First-principles data

Mg14ZrSn in Amm2 by r2SCAN => V_zz(Zr) 1.46 ×10²¹ V/m², η of the EFG at Zr 0.95, absolute value of the nuclear quadrupole coupling constant of zirconium 6.21 MHz, max. NQR freq. (Zr) 1.66 MHz, V_zz(Sn) -17.9 ×10²¹ V/m², η of the EFG at Sn 0.34